Calculated properties

formula  case  method  remark  Et − Ev (+2/+1), a-InGaZnO4 [eV]
model 2 of an O vacancy with added 2 H near the a-SiO2/a-InGaZnO4 interface  2.3 Å into the amorphous InGaZnO4 from interface 1  TASK  one site in one model; one charge is only metastable; the glass itself may hold the carrier; the same calculation in HSE06 missed its lab check  2.59